Calculated properties

crystal, symmetry, method, result
AgAlB4, "P6/mmm, No. 191", LDA, calculated band gap 0.00 eV
AgLaCuGa2, I-4m2, LAK, D(E) averaged from about 0.2 eV below to about 0.2 eV above E_F 0.484 states/eV per atom
Sr2MgAg, "P4mm, No. 99", GGA-PBEsol, "elastic stiffness coefficient c13 16.87 GPa; elastic stiffness coefficient c33 37.01 GPa; elastic stiffness coefficient c44 14.76 GPa; orientationally averaged unscreened plasma frequency 3.675 eV; Drude plasma frequency for light polarized in the basal plane 3.611 eV; ħω_p,c 3.798 eV"
ordered Hf0.5Ti0.5Ru, "P4/mmm, No. 123", GGA-PBEsol, ρλ along the c-axis 16.28 10⁻¹⁶ Ω m²